First-principles data

* Ta4Au in I4/m, -1% biaxial strain in the (110) plane: PBEsol density of states within about 0.2 eV of the Fermi level 0.850 states/eV per atom, energy relative to the unstrained cell 2.915 meV/atom, mean in-plane stress, positive in tension -2.729 GPa
* TiIrCo₂ in #123: SCAN density of states within about 0.2 eV of the Fermi level 0.854 states/eV per atom, mean Fermi velocity 3.424 10⁵ m/s